low-density non-crystalline InGaZnO₄ (mass density 5.53 g/cm³), In atom (bonded to 4 O at 2.03 to 2.08 Å), sample 6, generated by quenching, no defect introduced | HSE06 on r2SCAN geometries (remark: such values missed their lab check, which had only other elements; a learned potential made the glass) | quadrupole coupling C_Q of ¹¹⁵In: -200 MHz